First-principles data

| formula | symmetry | system | functional | result |
|---|---|---|---|---|
| palladium selenide Pd16Se7 | I-43m | (110) surface plane | the study of adsorption in HSE06+D4 (starting from r2SCAN's structures) | C* adsorption energy ΔE_ads (hybrid DFT, HSE06+D4) 2.99 eV |
| ruthenium iridium telluride RuIr3Te8 | P-3m1 | (0001) surface plane | the study of adsorption in HSE06+D4 (starting from r2SCAN's structures) | C* adsorption energy ΔE_ads (hybrid DFT, HSE06+D4) 3.45 eV; ΔE_ads(CH3) at the HSE06-D4 level 0.47 eV; E_ads(C) − E_ads(CH3) (HSE06+D4) 2.98 eV |
| ThRh2As | P21/c | (10-1) surface | the study of adsorption in HSE06+D4 (starting from r2SCAN+rVV10's structures) | C* adsorption energy ΔE_ads (hybrid DFT, HSE06+D4) 2.11 eV |
| zirconium nickel antimonide Zr3Ni3Sb4 | I-43d | (110) surface plane | the study of adsorption in HSE06+D4 (starting from r2SCAN's structures) | C* adsorption energy ΔE_ads (hybrid DFT, HSE06+D4) 2.14 eV |